DFT results

Formula; Case; Theory; Remark; Shortest bond length Ga-C [Å]; Longest bond length Ga-C [Å]; Bond length Ga-As (to the surface) [Å]; Height above the adsorbate-free surface's top heavy atom [Å]
clean (110)-oriented GaAs surface; Ga atom (bonded to 3 C, and to As of the surface) of intact adsorbed GaMe3, coverage 0.74 per nm²; r²SCAN+rVV10; at best metastable, as a reacted form is lower; 1.96; 2.01; 2.68; 2.0